Simulation summary

Crystal  Case  Functional  Remark  Result
aqueous-phase H3PO4-mediated hydrolysis of the Si–N linkage in hydrogen-rich nitride or polysilazane modeled as the SiH3-NHSiH3 cluster  microsolvated by 3 extra waters, 1 mol/L etchant, associative route  r2SCAN-D4/SMD//B3LYP-D4  this method missed its lab check; in ωB97M-V/SMD it lies below a neighboring minimum, so is no barrier from that side  free-energy change from the separated reactants to the second transition state (Si–N bond scission accompanied by hydrogen transfer) at 25 °C 15.1 kJ mol⁻¹
(0001)-oriented α-quartz SiO2 taken from a bare surface of siloxane bridges to a loading of 3.5 adsorbed HBr per nm²  A = 1.44 nm² per surface cell  r2SCAN+rVV10  a rebuilt layer, which a real surface needn't reach; from a provisional projection  ⟨ICOHP⟩ of intact Si–O back bonds, before modification, surface Si sites taking up 1 added Br -9.13 eV; mean ICOHP of the intact Si–O back bonds after modification, for surface Si bonded to 1 added Br -8.86 eV